Within harmonic transition-state theory on rev-vdW-DF2, the reaction Ru(C2H5)Cp(CO)2* + O* → Ru(CH3CH)Cp(CO)2* + OH* on Ru(0001) precovered with 7.5 O per nm² (1.59 nm² cell) (remark: this method missed its lab check on clean surfaces' barriers; an adsorbed state may be short-lived; may be too fast, as any rise to the separated fragments isn't counted) is found to have a log10 of the forward reaction rate per site in s⁻¹ at unit coverages and 200 °C of -2.4, a log10 of the forward reaction rate per site in s⁻¹ at unit coverages and 300 °C of 0.2 and a log10 of the forward reaction rate per site in s⁻¹ at unit coverages and 400 °C of 2.0.
the reaction Ir(Cp)* → Ir(cyclo[CCHCHCHCH])* + H* on Ir(100) was studied in harmonic transition-state theory on r²SCAN+rVV10//rev-vdW-DF2 (remark: the same calculation in rev-vdW-DF2 missed its lab check on barriers), where its log10 of the forward rate coefficient in s⁻¹ at 200 °C equals 0.2, its log10 of the forward rate coefficient in s⁻¹ at 300 °C equals 2.3 and its log10 of the forward rate coefficient in s⁻¹ at 400 °C equals 3.7.
the reaction Mo((CH3)3CN)2(N(CH3)2)2* → Mo((CH3)3CN)2(CH3NCH2)(N(CH3)2)* + H* on Mo/Si-terminated tetragonal MoSi2(110) was studied in harmonic transition-state theory on optB88-vdW//rev-vdW-DF2 (remark: the same calculation in rev-vdW-DF2 missed its lab check on barriers), where its log10 of the forward rate coefficient in s⁻¹ at 200 °C equals 10.0, its log10 of the forward rate coefficient in s⁻¹ at 300 °C equals 10.5, its log10 of the forward rate coefficient in s⁻¹ at 400 °C equals 10.9, its base-10 logarithm of the per-site reverse rate constant in s⁻¹ at 300 °C and unit coverages equals 9.7 and its common logarithm of the reaction probability per molecule striking the surface from the gas at 300 °C equals 0.0.
Within harmonic transition-state theory on optB88-vdW//rev-vdW-DF2, MoOCl3(ads) → MoCl3(ads) + O(ads) on Mo(110) at a H precoverage of 10.7 nm⁻² (1.12 nm² cell) (remark: the same calculation in rev-vdW-DF2 missed its lab check on clean surfaces' barriers; it may split as it lands; may be too fast, as any rise to the separated fragments isn't counted) is found to have a log10 of the forward rate coefficient in s⁻¹ at 200 °C of 9.2, a log10 of the forward rate coefficient in s⁻¹ at 300 °C of 9.8 and a log10 of the forward rate coefficient in s⁻¹ at 400 °C of 10.2.
*CH2CH → *CH2 + *CH on the Al-terminated (10-11) facet of Ni2Al3 was studied in harmonic transition-state theory on optB88-vdW//rev-vdW-DF2 (remark: the same calculation in rev-vdW-DF2 missed its lab check on barriers), where its log10 of the forward rate coefficient in s⁻¹ at 200 °C equals 2.9, its log10 of the forward rate coefficient in s⁻¹ at 300 °C equals 4.8, its log10 of the forward rate coefficient in s⁻¹ at 400 °C equals 6.2 and its base-10 logarithm of the per-site reverse rate constant in s⁻¹ at 300 °C and unit coverages equals -6.7.
the decomposition of adsorbed TiBr4 to adsorbed TiBr3 and adsorbed Br on aluminum-terminated Al3Ti(110) with 17.1 preadsorbed aluminum atoms per square nanometer (1.4 nm² cell) was studied in harmonic transition-state theory on RPBE//rev-vdW-DF2 (remark: DFT didn't follow the whole path; may be too fast, as any rise to the separated fragments isn't counted; the reactant is unbound in this method, so this means little), where its log10 of the forward rate coefficient in s⁻¹ at 200 °C equals 10.5, its log10 of the forward rate coefficient in s⁻¹ at 300 °C equals 10.8 and its log10 of the forward rate coefficient in s⁻¹ at 400 °C equals 11.0.
Within harmonic transition-state theory on r²SCAN+rVV10//rev-vdW-DF2, the reaction Ni(dmap)2* → Ni(CH3N(CH3)CHCH(CH3)O)(dmap)* + H* on Ni/Si-terminated NiSi(111) precovered with 3.9 CH3 per nm² (1.54 nm² cell, dmap: 1-dimethylamino-2-propoxide) (remark: the same calculation in rev-vdW-DF2 missed its lab check on clean surfaces' barriers; a bond is so stretched that an adsorbate may be little more than its pieces; the layer rearranges into a higher form than its reference, and a lower one may exist; may be too fast, as any rise to the separated fragments isn't counted) is found to have a log10 of the forward rate coefficient in s⁻¹ at 200 °C of -6.7, a log10 of the forward rate coefficient in s⁻¹ at 300 °C of -3.2 and a log10 of the forward rate coefficient in s⁻¹ at 400 °C of -0.6.
the reaction Ru(CH3CH(CH2)CH3)Cl3* → RuCl3* + CH3CH(CH2)CH3* on Al/Ru-terminated RuAl(110) was studied in harmonic transition-state theory on rev-vdW-DF2 (remark: this method missed its lab check on barriers), where its log10 of the forward rate coefficient in s⁻¹ at 200 °C equals 5.5, its log10 of the forward rate coefficient in s⁻¹ at 300 °C equals 6.9, its log10 of the forward rate coefficient in s⁻¹ at 400 °C equals 8.0 and its base-10 logarithm of the per-site reverse rate constant in s⁻¹ at 300 °C and unit coverages equals 9.2.
the elementary step cyclo[CH2CH2CH2CHCHCH]* → 1,3-CHD* + H* over Pt(111) (chd: 1,3-cyclohexadiene) was studied in harmonic transition-state theory on r²SCAN+rVV10//rev-vdW-DF2 (remark: the same calculation in rev-vdW-DF2 missed its lab check on barriers), where its log10 of the forward rate coefficient in s⁻¹ at 200 °C equals 6.4, its log10 of the forward rate coefficient in s⁻¹ at 300 °C equals 7.7, its log10 of the forward rate coefficient in s⁻¹ at 400 °C equals 8.5 and its base-10 logarithm of the per-site reverse rate constant in s⁻¹ at 300 °C and unit coverages equals 3.8.
Within harmonic transition-state theory on r²SCAN+rVV10//rev-vdW-DF2, the step RhCl(PF3)2* + B* → Rh(PF3)2* + BCl* on Rh(111) with a preadsorbed B coverage of 23.5 nm⁻² (1.57 nm² cell) (remark: the same calculation in rev-vdW-DF2 missed its lab check on clean surfaces' barriers; the surface itself rearranges; a bond is so stretched that an adsorbate may be little more than its pieces; the layer rearranges into a higher form than its reference, and a lower one may exist; it may split as it lands; the layer has a lower arrangement that the search missed; the barrier may be far too high, as the path may not begin at the reactant's lowest pose; the search may have missed a lower arrangement of the layer; the slab's lower magnetic state isn't used; may be too fast, as any rise to the separated fragments isn't counted) is found to have a log10 of the forward reaction rate per site in s⁻¹ at unit coverages and 200 °C of -0.7, a log10 of the forward reaction rate per site in s⁻¹ at unit coverages and 300 °C of 1.6 and a log10 of the forward reaction rate per site in s⁻¹ at unit coverages and 400 °C of 3.3.
the reaction WO2Cl2* → WOCl2* + O* on Si-terminated tetragonal WSi2(112) precovered with 14.5 Si per nm² (1.24 nm² cell) was studied in harmonic transition-state theory on RPBE//rev-vdW-DF2 (remark: the surface itself rearranges; the saddle has no imaginary mode on a rigid slab; the search may have missed a lower arrangement of the layer; the saddle is mainly another motion than the bond's breaking; may be too fast, as any rise to the separated fragments isn't counted), where its log10 of the forward rate coefficient in s⁻¹ at 200 °C equals 1.7, its log10 of the forward rate coefficient in s⁻¹ at 300 °C equals 3.5 and its log10 of the forward rate coefficient in s⁻¹ at 400 °C equals 4.7.
Within harmonic transition-state theory on optB88-vdW//rev-vdW-DF2, the reaction SiN(C(CH3)(NCH3))(CH3)* → Me-amd* + Si* on Co/Si-terminated CoSi2(110) (Me-amd: N,N'-dimethylacetamidinate) (remark: the same calculation in rev-vdW-DF2 missed its lab check on barriers) is found to have a log10 of the forward rate coefficient in s⁻¹ at 200 °C of 6.0, a log10 of the forward rate coefficient in s⁻¹ at 300 °C of 7.0, a log10 of the forward rate coefficient in s⁻¹ at 400 °C of 7.8 and a base-10 logarithm of the per-site reverse rate constant in s⁻¹ at 300 °C and unit coverages of 7.7.
Within harmonic transition-state theory on rev-vdW-DF2, the reaction hfac* → CF3CCHC(CF3)O* + O* on Al/Cu-terminated θ-CuAl2(101) (hfac: hexafluoroacetylacetonate) (remark: this method missed its lab check on barriers; the surface itself rearranges; further bonds break past the saddle) is found to have a log10 of the forward rate coefficient in s⁻¹ at 200 °C of 9.0, a log10 of the forward rate coefficient in s⁻¹ at 300 °C of 9.7 and a log10 of the forward rate coefficient in s⁻¹ at 400 °C of 10.2.
the reaction SiHCl3* → SiHCl2* + Cl* on Co/Si-terminated CoSi(100) precovered with 3.4 CO per nm² (1.17 nm² cell) was studied in harmonic transition-state theory on r²SCAN+rVV10//rev-vdW-DF2 (remark: the same calculation in rev-vdW-DF2 missed its lab check on clean surfaces' barriers; an adsorbed state may be short-lived; only an estimate, as no saddle converged; the slab's lower magnetic state isn't used), where its log10 of the forward rate coefficient in s⁻¹ at 200 °C equals 9.0, its log10 of the forward rate coefficient in s⁻¹ at 300 °C equals 9.6 and its log10 of the forward rate coefficient in s⁻¹ at 400 °C equals 10.1.
Within harmonic transition-state theory on r²SCAN+rVV10//rev-vdW-DF2, the loss of one H atom from adsorbed CH3CHC to the Si/Ti-terminated Ti5Si3(0001) surface, leaving CH2CHC* and H* (remark: the same calculation in rev-vdW-DF2 missed its lab check on barriers; run without spin, with rev-vdW-DF2's change with spin added; the program warned about an electronic state; the barrier may be too low, as DFT didn't follow the whole path) is found to have a log10 of the forward rate coefficient in s⁻¹ at 200 °C of 7.2, a log10 of the forward rate coefficient in s⁻¹ at 300 °C of 8.2, a log10 of the forward rate coefficient in s⁻¹ at 400 °C of 9.0 and a base-10 logarithm of the per-site reverse rate constant in s⁻¹ at 300 °C and unit coverages of -1.6.
Within harmonic transition-state theory on rev-vdW-DF2, the surface reaction N(CH3)2* → CH3NCH2* + H* on aluminum-terminated D023-ZrAl3(110) (remark: this method missed its lab check on barriers) is found to have a log10 of the forward rate coefficient in s⁻¹ at 200 °C of -1.7, a log10 of the forward rate coefficient in s⁻¹ at 300 °C of 1.0, a log10 of the forward rate coefficient in s⁻¹ at 400 °C of 2.8 and a base-10 logarithm of the per-site reverse rate constant in s⁻¹ at 300 °C and unit coverages of 8.5.
the elementary step Al(C2H5)Cl* + * → Al(C2H5)* + Cl* on NiAl(100) with Al termination was studied in harmonic transition-state theory on r²SCAN+rVV10//rev-vdW-DF2 (remark: the same calculation in rev-vdW-DF2 missed its lab check on barriers), where its log10 of the forward rate coefficient in s⁻¹ at 200 °C equals 10.9, its log10 of the forward rate coefficient in s⁻¹ at 300 °C equals 11.2, its log10 of the forward rate coefficient in s⁻¹ at 400 °C equals 11.4 and its base-10 logarithm of the per-site reverse rate constant in s⁻¹ at 300 °C and unit coverages equals 6.0.
Within harmonic transition-state theory on rev-vdW-DF2, the HfSi(210) surface reaction SiHBr3* → SiHBr2* + Br* (Si-terminated slab, cell edges b < c < a) (remark: this method missed its lab check on barriers; the barrier may be too low, as DFT didn't follow the whole path; it probably has a faster way to split) is found to have a log10 of the forward rate coefficient in s⁻¹ at 200 °C of 11.5, a log10 of the forward rate coefficient in s⁻¹ at 300 °C of 11.7, a log10 of the forward rate coefficient in s⁻¹ at 400 °C of 11.8, a base-10 logarithm of the per-site reverse rate constant in s⁻¹ at 300 °C and unit coverages of 3.0 and a common logarithm of the reaction probability per molecule striking the surface from the gas at 300 °C of 0.0.
the reaction AlCl3* → AlCl2* + Cl* on Al-terminated γ-TiAl(110) precovered with 4.4 N(CH3)2 per nm² (1.37 nm² cell) was studied in harmonic transition-state theory on r²SCAN+rVV10//rev-vdW-DF2 (remark: the same calculation in rev-vdW-DF2 missed its lab check on clean surfaces' barriers; the surface itself rearranges; the layer rearranges into a higher form than its reference, and a lower one may exist; the saddle has no imaginary mode on a rigid slab; the slab's lower magnetic state isn't used; may be too fast, as any rise to the separated fragments isn't counted), where its log10 of the forward rate coefficient in s⁻¹ at 200 °C equals 9.4, its log10 of the forward rate coefficient in s⁻¹ at 300 °C equals 9.8 and its log10 of the forward rate coefficient in s⁻¹ at 400 °C equals 10.2.
the reaction SiH3CH3* → SiH2CH3* + H* on Si-terminated PtSi(011) (axes b < a < c) precovered with 15.8 Si per nm² (1.58 nm² cell) was studied in harmonic transition-state theory on optB88-vdW//rev-vdW-DF2 (remark: the same calculation in rev-vdW-DF2 missed its lab check on clean surfaces' barriers; the surface itself rearranges; the search may have missed a lower arrangement of the layer), where its log10 of the forward rate coefficient in s⁻¹ at 200 °C equals 3.8, its log10 of the forward rate coefficient in s⁻¹ at 300 °C equals 5.2, its log10 of the forward rate coefficient in s⁻¹ at 400 °C equals 6.2 and its common logarithm of the reaction probability per molecule striking the surface from the gas at 300 °C equals -6.2.
Within harmonic transition-state theory on rev-vdW-DF2, RuO4(ad) → RuO3(ad) + O(ad) on RuSi(110) (CsCl prototype, Ru/Si-terminated) with Ru precoverage 16.5 nm⁻² (0.97 nm² cell) (remark: this method missed its lab check on clean surfaces' barriers; the surface itself rearranges; it may split as it lands; the program warned about an electronic state; may be too fast, as any rise to the separated fragments isn't counted) is found to have a log10 of the forward rate coefficient in s⁻¹ at 200 °C of 10.8, a log10 of the forward rate coefficient in s⁻¹ at 300 °C of 11.2 and a log10 of the forward rate coefficient in s⁻¹ at 400 °C of 11.4.